First-principles data

formula & space group & case & functional & remark & highest phonon wavenumber at q = 0 (without LO–TO splitting) [cm-1] \\
\hline
ordered Mg$_{0.5}$Zn$_{0.5}$O & P-4m2 & +0.5% (001) biaxial strain & LDA & without LO-TO splitting & 560 \\
Al2PAs & P3m1 & +2% uniaxial strain along [0001] & LDA & without LO-TO splitting & 448 \\